DFT results

Q: What does PBEsol ΔSCF on r2SCAN+rVV10 geometries give for a surface Al atom (bonded to 3 N, and to Cl of the adsorbate; 1.7 Å below the adsorbate-free surface's top heavy atom; one of 2 alike) beside intact adsorbed ZrCl4 on AlN(0001) with 0.75 F per top-layer Al atom (surface coverage 1.00 nm⁻²) (remark: its lab check passed, but had no case like this; the slab has an unscreened polarization field; the slab's own field lowers the top's lines by roughly 0.55 eV against the substrate's; its calibration, in a metal, may not carry over; a bond of the surface opens)?
A: The Al 2p3/2 BE (vs. E_vac of the adsorbate-free surface, one-point calibration to experiment) is 80.14 eV.